Calculated properties

LiZrSe₂ (lithium zirconium selenide) (P3̄m1) (+0.75% uniaxial strain along [0001]) was studied in r2SCAN+SOC, where its mean density of states in a window of roughly ±0.2 eV centred on EF equals 0.407 states/eV per atom, its average band velocity magnitude at EF equals 5.133 10⁵ m/s, its energy difference ΔE with respect to the unstrained lattice equals 0.306 meV/atom and its uniaxial tensile stress (negative in compression) equals 0.640 GPa.